1. (10-13) CaZnTeS surface in #156: r2SCAN meta-GGA surface energy σ 0.44 J/m^2
2. Bi4O4Se3 in #38: HSE06+D3 magnetization M 0.00 μB per atom
3. Sc5O5N in #12: r2SCAN meta-GGA r2SCAN plasma frequency 4.28 eV, electrical resistivity of a square nanowire 8 nm wide at 300 K (r2SCAN) 25.3 μΩ-cm, electron-phonon resistivity at 77 K in the Ziman approximation 0.72 μΩ-cm, Drude mean free time of electrons at 300 K from the r2SCAN functional 13.8 fs, temperature coefficient of the phonon-limited resistivity at 300 K in r2SCAN 0.489 % per K, ratio of the largest to the smallest principal resistivity calculated with r2SCAN 1.80
4. HfSbTe in #71: r2SCAN meta-GGA shear modulus G 54 GPa, Young's modulus E 132 GPa
5. Cd5Se4S in Imm2, (110) surface: r2SCAN+rVV10 surface energy σ 0.65 J/m^2
6. LiSb4Te7 in #164, wavelength: 750, thickness: 10: r2SCAN+rVV10 minimum principal-axis plasma energy ħω_p,min 1.00 eV, E_p,mid/E_p,max of the three principal plasma energies 1, reflectance (750 nm) 57 %, localized surface plasmon resonance quality factor −ε_1/ε_2 at 750 nm 0.00, CIE 1976 lightness (L*) 83, colour coordinate a* 0.00
7. CdCN2 in R-3m, gap: own, wavelength: 589, thickness: 500: r2SCAN+rVV10 with independent particles and r2SCAN+rVV10's gap, where absorption reaches 1 per μm (remark: 1.26 eV above the gap) photon energy at α = 1 × 10⁴ cm⁻¹ 4.01 eV
8. Ba4Zr3O10 in #139, gap: G0W0, wavelength: 633, height: 127: MPB, on r2SCAN with the gap of G₀W₀@r2SCAN smallest distance between the centers of two waveguides for 633 nm light 1147 nm